BaPtAs2O8 in C2/m, No. 12 was studied in DFT (r2SCAN) (remark: doubtful: two programs disagree under PBEsol), where its mean nearest-neighbor separation equals 1.805 Å.

AgMgRhH6 in F-43m, No. 216 was studied in MACE-MPA-0 (machine-learned potential), where its bulk modulus B equals 71 GPa.

Within r²SCAN+D4, Na3Sr3Zn3BiAs2 in Imm2, No. 44 is found to have a cell volume per atom of 26.2 Å^3/atom.

Within AM05, Zn2SnTe4 in P-42m, No. 111 is found to have a ΔEf of -0.18 eV per atom.

Within hybrid DFT (HSE06), In2Ti2O7 in C2/m (-1% biaxial strain in the (001) plane) (remark: without LO-TO splitting) is found to have a highest optical phonon frequency at Γ of 904 cm^-1.

MgNiCu in Imma, No. 74 was studied in DFT (PBEsol), where its intrinsic resistivity at 300 K equals 7.5 μΩ-cm.

Within DFT (r2SCAN), BaLa3Pd in Pm-3m, No. 221 is found to have a ΔEf of -0.17 eV per atom.

ordered ZnSe0.8Te0.2 in I-4m2, No. 119 (biaxially strained by -2% in the (100) plane) was studied in Stillinger-Weber (force field), where its cell volume per atom equals 23.4 Å^3/atom.

Mg7In in P-6m2, No. 187 was studied in SCAN, where its ΔEf equals -0.08 eV per atom.

Within SG4, MgCdZn3Se5 in R3m, No. 160 is found to have a hole effective mass mh* harmonically averaged over directions of 0.325 m0.

InCuHgSiS4 in I-4, No. 82 was studied in hybrid DFT (HSE06), where its ΔEf equals -0.35 eV per atom.

Ca3MgC8 in Immm was studied in DFT (r2SCAN), where its ΔEf equals -0.04 eV per atom.